DFT results

- ZrF<sub>4</sub> in P2<sub>1</sub>/c: DFT-r2SCAN rigidity modulus 42 GPa, Young modulus 112 GPa
- YTi<sub>2</sub>Pd<sub>9</sub> in P4/mmm: DFT-r2SCAN bulk modulus K 173 GPa
- B1 NbC, (100) face, sites: 1: RPA, on RPBE's structures H adsorption energy (RPA) 0.54 eV, RPA adsorption energy of OH -0.47 eV, adsorption energy difference (H minus OH) in the random phase approximation 1.01 eV
- PrTeSe<sub>2</sub> in Cmcm: r2SCAN+D4 (remark: 4f levels left out) calculated band gap 0.0 eV
- Ca<sub>8</sub>Cr<sub>7</sub>SbF<sub>40</sub> in P-1: r2SCAN+U (remark: the magnetic order is undecided) maximum local moment m<sub>max</sub> 2.38 Bohr magnetons, magnetic polarization J 0.04 T, energy of the lowest non-ferromagnetic order relative to the ferromagnetic state -1 meV per magnetic atom
- Hf<sub>4</sub>GaC<sub>2</sub> in Cmcm: DFT-r2SCAN volume 16 Å³ per atom
- ordered AgGa<sub>0.875</sub>Al<sub>0.125</sub>TeS in P1: HSEsol calculated band gap 1.6 eV
- Mg<sub>2</sub>ScSbO<sub>6</sub> in R3: DFT-HSE06 calculated band gap 5.7 eV
- Bi2Si3O9 in P63/m, (0001) surface: r2SCAN+rVV10 semilocal electron affinity χ = E<sub>vac</sub> − E<sub>C</sub> 0.47 eV, ionization potential (semilocal DFT) 4.68 eV
- As2Se2S in C2/m: DFT-HSE06 calculated minimum direct energy gap 1.28 eV, calculated band-gap energy (incl. SOC) 1.09 eV; vs measured: As2Se2S (amorphous): optical gap 1.62 eV (298 K, glass; edge at 15% transmission, 0.178 cm thick (absorption about 8 cm-1), optical transmission)
- Ca<sub>8</sub>Pt<sub>7</sub>GeF<sub>48</sub> in R-3, (01-12) face: DFT-r2SCAN surface energy γ 0.4 J m⁻²
- Sc<sub>3</sub>Sn<sub>7</sub> in Cmmm, (151) face: DFT-r2SCAN surface energy γ 0.7 J m⁻²